When TiNb3Co8 (space group P-4m2) (-0.5% biaxial strain in the (001) plane) is calculated with GGA-PBE (remark: doubtful), the magnetization M is 0.2 μB per atom.
We ran GGA-PBEsol on Zn₃Ni (space group Pm3̄m) (same cell size and shape as NiPt₃) and found that its magnetization M is 0.0 μB per atom.
When MoVN₂ (space group R3̄m) (same cell size and shape as ZrMoN₂) is calculated with optB88-vdW, the magnetization M is 0.4 μB per atom.
We ran AM05 on NaCrN2 (space group I-42d) (-0.8% biaxial strain in the (001) plane) and found that its magnetization M is 0.2 μB per atom.
When AlFeF₅ (space group Immm) (+0.75% uniaxial deformation along [010]) is calculated with vdW-DF2, the magnetization M is 0.6 μB per atom.
When Mn₆Ba₂O₁₃ (space group C2/m) is calculated with PBE+U, the magnetization M is 1.0 μB per atom.
When Co₂Mo (space group P6₃/mmc) (same cell size and shape as TaCo₂) is calculated with GGA-PBEsol (remark: doubtful), the magnetization M is 0.7 μB per atom.
When CoMg₂Si₂O₇ (space group P4̄2₁m) is calculated with r²SCAN, the magnetization M is 0.0 μB per atom.